DFT results

GaAl4As5 [I-4m2]
functional: GFN1-xTB (tight binding)
atomic volume: 22.1 Å3/atom

Zn$_4$SSePo$_2$ [I$\bar{4}$2m, no. 121], +2% [110] uniaxial strain
functional: DFT-PBEsol
atomic volume: 25.7 Å3/atom